Simulation summary

| Compound | Case | Method | Remark | Work function [eV] |
|---|---|---|---|---|
| HfSeTe | two-dimensional structure, bilayer, 0° twist, Te atop Te | PBE+rVV10L | doubtful | 4.9 |
| C | two-dimensional structure, bilayer, 0° twist, C atop C | WC | doubtful | 4.3 |
| Ge2P2Te | two-dimensional structure, two monolayers stacked with a 180° twist, phosphorus above deeper-lying phosphorus | PBE+D3(BJ) | - | 5.0 |
| NbSSe | sheet, two layers, parallel, Se over Nb | PBE+D3(BJ) | doubtful | 5.9 |
| ScGaS3 | sheet, two layers, parallel, S over S | PBE+D3(BJ) | doubtful: the k-mesh, or the interpolation on it, may be too coarse | 3.9 |
| B2S2Te | two-dimensional structure, bilayer, one layer rotated by 180°, S directly above S | PBE+D3(BJ) | - | 3.7 |
| SnSiCS | two-dimensional structure, bilayer, parallel stacking, Sn over S | PBE+D3(BJ) | doubtful | 3.5 |
| TiTe2 | two-dimensional structure | rSCAN | - | 4.9 |
| VSSe | two-dimensional structure, bilayer, one layer rotated by 180°, Se directly above Se | DFT (LDA) | doubtful | 5.6 |
| GeSb2S4 | sheet, two layers, parallel, S over a deeper S | DFT (LDA) | doubtful | 6.0 |
| NbS2 | two-dimensional structure, bilayer, parallel stacking, S over Nb | PBE+D3(BJ) | - | 6.1 |
| TaSe2 | sheet, two layers, parallel, Se over Se | DFT-PBE | - | 5.4 |